At the r²SCAN level, an O atom (bonded to 2 In, 1 Ga and 1 Zn; 3.34 Å from the defect) at an O vacancy (charge +2; the missing O was bonded to 1 In, 2 Ga and 1 Zn; nearest metals Ga at 2.1 Å, In at 2.2 Å, Ga at 2.3 Å, Zn at 2.4 Å and Ga at 3.6 Å) in amorphous InGaZnO4 generated with a cooling rate of 270 K/ps (remark: not checked against measurements; a learned potential made the glass; without the cell's charged background, about 0.2 eV higher per unit of positive charge; with the core hole its sign may differ) shows an initial-state O 1s binding-energy shift (relative to its element's mean in the defect-free film) of 1.01 eV and an initial-state O 1s binding-energy shift (relative to the same atom without the defect) of 0.29 eV.